Computed values

rev-vdW-DF2 run on r-BN in R3m, rhombohedral, two-dimensional crystal, 2L (remark: doubtful) finished: electron affinity = 1.57 eV [observed: BN (cubic, F-43m): electron affinity = -0.3 eV]
PBE run on CuMn in R-3m, rhombohedral, (11-20) face, d_slab = 9.0 Å (remark: not the ground state) finished: surface energy = 1.57 J/m^2